First-principles data

Ti2Mn2IrPtAl2 (P-4m2) by r2SCAN => net magnetic moment μ 0.00 μ_B/atom
tetragonal Ti$_{2}$FePt (No. 123) by r2SCAN => Ti-3d N(E$_{F}$) per eV per Ti atom 0.58, Fe-3d N(E$_{F}$) per eV per Fe atom 0.34, Pt-5d N(E$_{F}$) per eV per Pt atom 0.31